Calculated properties

We ran PET-OMat-S (machine-learned potential) on y-yttrium pyrosilicate (under +4.5% shear between [001] and [010]) and found that its energy relative to the unstrained structure is 6.222 meV per atom and its shear stress is 3.330 GPa. When triclinic Au3AgO4 [P-1, No. 2] (P-1 site ordering, fraction of unlike pairs = 43%) is calculated with LDA, the D(E) averaged from about 0.4 eV below to about 0.4 eV above E_F is 0.376 states/eV per atom. We ran r²SCAN+rVV10 on orthorhombic Al3Cu3Ni3NbTi2 [Imm2, No. 44] (at p = 20 GPa) and found that its calculated bandgap energy is 0.00 eV. When monoclinic NbOBrI2 [C2/m, No. 12] (at p = 4 GPa) is calculated with HSE06+D3, the lattice constant a is 13.14 angstrom, the unit cell dimension b is 3.793 angstrom, the c-axis lattice parameter is 11.54 angstrom, the density is 5.732 g/cm³, the mean nearest-neighbour (NN) spacing is 2.338 angstrom and the minimum first-shell distance around Nb is 1.902 angstrom.